monoclinic silver diphosphide(0 0 1) slab (P2<sub>1</sub>/c), film thickness 14.5 Å; HSE06@PBE; calculated smallest direct gap 0.878 eV
orthorhombic boron monoarsenide (Fmm2), two-dimensional (2D) nanosheet, 3 layers thick; LDA; calculated smallest direct gap 0.533 eV; vs experiment: bulk BAs (F-43m): smallest direct gap 4.12 eV (298 K, ellipsometry)
rhombohedral PbSiCTe (R3m), two-dimensional (2D) nanosheet, 2 layers thick; r2SCAN+rVV10; calculated smallest direct gap 0.413 eV
zincblende gallium monophosphide; HSE06@PBE; calculated smallest direct gap 2.784 eV; vs experiment: smallest direct gap 2.78 eV (zincblende, 300 K)